DFT results

DFT (r2SCAN) gives Y2Ru3Ga4 (space group Fmmm) (remark: metallic, and in good metals electrons carry most of the heat) a Pugh's ratio B/G of 2.98, a longitudinal sound velocity vL of 4.58 km s⁻¹, a sound velocity vT (shear mode) of 2.20 km s⁻¹, an average sound velocity of 2.48 km s⁻¹, a θD of 282 K and a minimal lattice thermal conductivity (k_min) of 0.73 W/(m·K).
DFT (r2SCAN) gives WRhB (space group #63) (remark: metallic, and in good metals electrons carry most of the heat) a Pugh's ratio B/G of 2.25, a longitudinal sound velocity vL of 5.93 km s⁻¹, a sound velocity vT (shear mode) of 3.13 km s⁻¹, an average sound velocity of 3.50 km s⁻¹, a θD of 461 K and a minimal lattice thermal conductivity (k_min) of 1.3 W/(m·K).
DFT (r2SCAN) gives Ti4V2Al3C3 (space group #15) (remark: metallic, and in good metals electrons carry most of the heat) a Pugh's ratio B/G of 1.27, a longitudinal sound velocity vL of 8.65 km s⁻¹, a sound velocity vT (shear mode) of 5.36 km s⁻¹, an average sound velocity of 5.91 km s⁻¹, a θD of 747 K and a minimal lattice thermal conductivity (k_min) of 1.9 W/(m·K).
DFT (r2SCAN) predicts that Nd(ClO4)3 (space group #176) has a Pugh's ratio B/G of 1.90, a longitudinal sound velocity vL of 3.95 km s⁻¹, a sound velocity vT (shear mode) of 2.19 km s⁻¹, an average sound velocity of 2.44 km s⁻¹, a θD of 303 K and a minimal lattice thermal conductivity (k_min) of 0.81 W/(m·K).